With r²SCAN, we obtain for Fe<sub>3</sub>Be<sub>2</sub>Ge (space group P-3m1, #164) (spin-paired calculation) a ρ of 7.34 g/cm³, a cohesion energy of 4.01 eV per atom and a density of states at the Fermi energy of 1.412 per eV per atom. Calculations on Ti<sub>3</sub>Ta<sub>2</sub>N<sub>6</sub> (space group C2/m, #12) with r²SCAN yield a ρ of 8.46 g/cm³, a cohesion energy of 6.93 eV per atom and a density of states at the Fermi energy of 0.348 per eV per atom.